{"formula": "W4O4(PO4)5", "sg": "Cc", "xc": "r2SCAN+U", "electrons per atom (filled shells, W 5d)": 3.1, "band centre from the valence band top (filled shells, W 5d) [eV]": -5.80, "electrons per atom (filled shells, P 3p)": 1.0, "band centre from the valence band top (filled shells, P 3p) [eV]": -7.14, "electrons per atom (filled shells, O 2p)": 4.9, "band centre from the valence band top (filled shells, O 2p) [eV]": -4.65}
{"formula": "Bi11Co2O20", "sg": "No. 1", "xc": "r2SCAN+U", "elastic constant (C44) [GPa]": 25.7, "elastic constant (C55) [GPa]": 38.2, "elastic constant (C66) [GPa]": 34.0, "elastic constant (C14) [GPa]": 3.1, "elastic constant (C15) [GPa]": 4.2, "elastic constant (C16) [GPa]": 0.9}
{"formula": "CuScZrSe4", "sg": "No. 74", "xc": "DFT (r2SCAN)", "volume [Å³/atom]": 23.3}
{"formula": "Y4FeSb", "sg": "No. 15", "xc": "DFT (r2SCAN)", "sizes of spin moments (with spin-orbit coupling, Y) [μB]": 0.27, "sizes of spin moments (with spin-orbit coupling, Fe) [μB]": 2.54}